DFT results

DFT (r2SCAN) run on MnFeSi2 (P21), (10-1) surface finished: work function = 4.98 eV
DFT (r2SCAN) run on VCoAl2 (No. 123), (103) surface plane finished: work function = 4.45 eV
DFT-PBEsol run on Hf2ZrNi9 (No. 164), (10-10) surface plane, non-spin-polarized finished: work function = 4.25 eV
DFT (r2SCAN) run on bcc Fe, (211) surface plane finished: work function = 4.03 eV; vs observed: Fe (Im-3m): work function = 4.5 eV (approximate value)
r2SCAN+rVV10 run on BaIn2Sn2Sb2 (R-3m), (01-15) surface finished: work function = 4.05 eV
r2SCAN+D4 run on Hf2SeBr2 (No. 194), (0001) surface plane finished: work function = 3.00 eV
r2SCAN+rVV10 run on InSn3Sb (No. 74), (015) surface plane finished: work function = 4.32 eV
DFT (r2SCAN) run on TiAg4 (No. 87), (231) surface plane finished: work function = 4.25 eV
DFT (r2SCAN) run on ZrTa4Mn5 (R-3m), (11-20) surface, no spin finished: work function = 4.58 eV
DFT (r2SCAN) run on tetragonal Fe2B (No. 140), (310) surface plane finished: work function = 4.40 eV; vs observed: Fe2B (I4/mcm): work function = 3.3 eV
DFT-PBEsol run on Sc2Co3Si (No. 194), (0001) surface plane, non-spin-polarized finished: work function = 3.17 eV
DFT (r2SCAN) run on ScNiAl2 (No. 63), (021) surface plane, non-spin-polarized finished: work function = 3.90 eV